Simulation summary

When rock-salt PbTe (space group Fm-3m) (+2.4% uniaxial strain along [111]) is calculated with GFN1-xTB (tight binding), the minimum optical phonon frequency ω_min at the Γ point (imaginary modes negative) is -46.35 cm-1.